## Sb2Se2Te, two-dimensional crystal
DFT (PBEsol) results
remark: doubtful
electron affinity: 4.71 eV

## ordered AlSe0.5S0.5, two-dimensional crystal
DFT (PBEsol) results
electron affinity: 3.94 eV

## TiSnF8, two-dimensional crystal
DFT (PBE) results
electron affinity: 6.81 eV

## B2PN, two-dimensional crystal, +1.5% biaxial strain in its plane
DFT (PBEsol) results
electron affinity: 3.32 eV

## W2MoS6, two-dimensional crystal, +2.4% uniaxial strain in its plane, at right angles to a shortest lattice vector
DFT (PBE) results
electron affinity: 4.05 eV

## Bi2STe2, two-dimensional crystal
PBE+D3 results
remark: doubtful
electron affinity: 5.02 eV

## Ba3ICl5, two-dimensional crystal
HSE06@PBE results
remark: doubtful
electron affinity: 1.90 eV

## SnSSe, two-dimensional crystal, +1.6% biaxial strain in its plane
DFT (PBEsol) results
remark: doubtful
electron affinity: 5.47 eV